scandium vanadate (space group C2/c), Ag at the vanadium position (Ag_{V}), 1 of 4 replaced / DFT-HSE06 / cell parameter along the c axis 10.55 Å / average bond length at the dopant site (4 nearest neighbors) 1.944 Å / ΔV/V (per-atom volumes) 0.670 %
BaRh₃Ge₂ (space group P6/mmm) / SCAN (remark: doubtful) / D(E) averaged from about 0.4 eV below to about 0.4 eV above EF 0.369 states/eV per atom
Mg₂In₃MnS₈ (space group R3̄m), Ga at the Mg position (Ga_{Mg}), 1 of 4 replaced / DFT-r2SCAN / a-axis length 7.576 Å / cell parameter along the c axis 18.30 Å / average bond length at the dopant site (4 nearest neighbors) 2.341 Å / ΔV/V (per-atom volumes) -0.436 %
LiSr₄Fe₃O₁₂ (space group Im3̄m), neutral Sr-site vacancy (V_{Sr}), 40 atoms per supercell, pure elements as reference / DFT-r2SCAN / defect formation enthalpy ΔHf 10.0 eV
GdVO4 (space group I41/a), (001) surface, 8.5 Å film / BEEF-vdW (remark: doubtful: it includes the strain energy of another functional's geometry) / surface formation energy 0.6 J/m²
Sn₂SiGe₃ (space group Pmm2), P at the Ge position (P_{Ge}) (next to 2 Ge and 2 Si), 1 of 12 replaced / DFT-r2SCAN / D(E) averaged from about 0.4 eV below to about 0.4 eV above EF 0.176 states/eV per atom
YZnGa3 (space group I4mm), (100) surface, 12.5 Å film / DFT-PBEsol / computed Eg 0.0 eV
Mg4Cd2Y3Ag3 (space group Imm2) / DFT-r2SCAN / incompressibility 60 GPa